DFT results

nitrogen substituting for oxygen together with added hydrogen near the amorphous Al₂O₃/amorphous InGaZn₄O₇ interface (0.3 Å into the amorphous Al2O3 from interface 1) was studied in HISS (remark: one site in one model; includes a wider rearrangement of the stack; the same calculation in HSE06 missed its lab check), where its ε(+3/0) − E_VBM, a-InGaZn₄O₇ equals 1.50 eV.
interstitial carbon near the interface between amorphous HfO₂ and the underlying amorphous InGaZn₄O₇ (4.5 Å into the amorphous InGaZn4O7 from interface 2, bonded to 3 O at charge +4, bonded to 1 Ga + 2 O at charge +2) was studied in HISS (remark: one site in one model; the glass itself may hold the carrier; not converged with the cell's size; the same calculation in HSE06 missed its lab check), where its ε(+4/+2) − E_VBM, a-InGaZn₄O₇ equals 2.79 eV.